Simulation summary

Calculations on CaYMg14 in P-6m2, No. 187 with r2SCAN meta-GGA yield a NN Mg–Mg separation of 3.17 Å, a distance between the nearest yttrium and magnesium atoms of 3.23 Å and a distance between the nearest calcium and magnesium atoms of 3.27 Å. With r2SCAN meta-GGA, we obtain for EuGe2O5 in C2/c, No. 15 a distance between the nearest germanium and oxygen atoms of 1.77 Å and a distance between the nearest europium and oxygen atoms of 2.43 Å. Calculations on Cs3Ac3USe8 in R-3m, No. 166 with r2SCAN+rVV10 yield a distance between the nearest uranium and selenium atoms of 2.88 Å, a distance between the nearest actinium and selenium atoms of 3.10 Å and a distance between the nearest cesium and selenium atoms of 3.63 Å. With r2SCAN meta-GGA, we obtain for 84R-SiC a distance between the nearest silicon and carbon atoms of 1.88 Å. Calculations on C20H26N4NiO8 in P-1, No. 2 with r2SCAN+rVV10 yield a distance between the nearest hydrogen and oxygen atoms of 0.99 Å, a distance between the nearest hydrogen and carbon atoms of 1.08 Å, a distance between the nearest carbon and oxygen atoms of 1.24 Å, a distance between the nearest nitrogen and carbon atoms of 1.30 Å, a NN C–C separation of 1.38 Å and a distance between the nearest nickel and oxygen atoms of 1.83 Å. With r2SCAN+rVV10, we obtain for hexagonal Rb3Bi a distance between the nearest rubidium and bismuth atoms of 3.70 Å. With r2SCAN meta-GGA, we obtain for Sc4Au3Zn in R-3m, No. 166 a distance between the nearest scandium and gold atoms of 2.80 Å and a distance between the nearest scandium and zinc atoms of 2.93 Å. With r2SCAN meta-GGA, we obtain for Nb3GeN in Cmcm a distance between the nearest niobium and nitrogen atoms of 2.13 Å and a distance between the nearest niobium and germanium atoms of 2.64 Å. Calculations on ZrTi2Cu in P4/mmm, No. 123 with r2SCAN meta-GGA yield a distance between the nearest titanium and copper atoms of 2.68 Å and a distance between the nearest zirconium and titanium atoms of 3.02 Å. Calculations on ScHfPd4Ga2 in P-6m2 with r2SCAN meta-GGA yield a distance between the nearest palladium and gallium atoms of 2.55 Å, a distance between the nearest hafnium and palladium atoms of 2.82 Å and a distance between the nearest scandium and palladium atoms of 2.85 Å. With r2SCAN meta-GGA, we obtain for SrZnGe2 in Cmcm, No. 63 a distance between the nearest zinc and germanium atoms of 2.46 Å and a distance between the nearest strontium and germanium atoms of 3.34 Å. With r2SCAN meta-GGA, we obtain for Rh4AuZnGa2 in P4/mmm, No. 123 a distance between the nearest rhodium and gallium atoms of 2.59 Å, a distance between the nearest rhodium and zinc atoms of 2.59 Å and a distance between the nearest rhodium and gold atoms of 2.68 Å. Calculations on YSc2In3Se6 in C2/m with r2SCAN+rVV10 yield a distance between the nearest scandium and selenium atoms of 2.72 Å, a distance between the nearest yttrium and selenium atoms of 2.83 Å and a distance between the nearest indium and selenium atoms of 3.17 Å. With r2SCAN+rVV10, we obtain for TiV2Se6 in C2/m, No. 12 a distance between the nearest vanadium and selenium atoms of 2.45 Å and a distance between the nearest titanium and selenium atoms of 2.52 Å. With r2SCAN meta-GGA, we obtain for ZrAs in R3m, No. 160 a distance between the nearest zirconium and arsenic atoms of 2.67 Å. Calculations on KVHSe2O7 in P21/m, No. 11 with r2SCAN+U yield a distance between the nearest hydrogen and oxygen atoms of 1.20 Å, a distance between the nearest vanadium and oxygen atoms of 1.62 Å, a distance between the nearest selenium and oxygen atoms of 1.71 Å and a distance between the nearest potassium and oxygen atoms of 2.77 Å.